{"formula": "Pd diffusion along the Σ7 (21-30)[0001] symmetric tilt grain boundary in hcp Ru", "xc": "r2SCAN meta-GGA", "remark": "this method missed its lab check", "migration energy of the Pd–vacancy pair on Ru sites along [0001] [eV]": 1.97, "migration energy of the Pd–vacancy pair on Ru sites along [4-510] [eV]": 2.71, "E_m of the Pd interstitial/interstitialcy along [0001] [eV]": 2.01}